With r²SCAN, we obtain for rhombohedral intermetallic La3Pt7Au2 [R-3m] a resistivity–mean free path product along the worst axis of 26.7 ×10⁻¹⁶ Ω m². Calculations on trigonal cesium mercury scandium chloride (CsHgScCl6) [P312] with r2SCAN+rVV10 yield a CBM effective mass of 1.40 m_0. With r2SCAN+rVV10, we obtain for triclinic C3H10Cu2N14 [P-1] a mean Bader atomic volume of copper of 11.0 Å³, a mean Bader atomic volume of carbon of 8.1 Å³, a mean Bader atomic volume of nitrogen of 13.4 Å³ and a mean Bader atomic volume of hydrogen of 5.2 Å³. Calculations on Y6CS2 [C2/m] with r2SCAN+rVV10 yield a Vzz(S) of 1.36 ×10²¹ V/m², an EFG asymmetry parameter η at the S site of 0.00, a magnitude of e²qQ/h at the S site of 2.29 MHz and a highest nuclear quadrupole resonance frequency of sulfur of 1.14 MHz.